Task: estimate the r2SCAN meta-GGA result for the (110) surface of Pd8Si2P (space group C2/m) (3.9 Å film).
Answer: mean distance to the closest neighbouring atom 2.324 angstrom, extent of the slab's atomic coordinates along the surface normal 3.211 angstrom and minimum nearest-neighbour distance 2.296 angstrom